Within PBEsol on r2SCAN+rVV10 geometries, the Ruddlesden-Popper phase Ca4Hf3O10 ((001) film at +2% biaxial strain, space group P21/c, the ideal Ruddlesden-Popper cell's axes a ≤ b) (remark: not checked against measurements; the Ruddlesden-Popper cell can't hold tilts that may lower it) is found to have a mean Z*aa(O) of -2.61 e, a site-averaged b-axis Born effective charge of oxygen of -2.61 e and an average c-axis Born charge of oxygen of -2.56 e.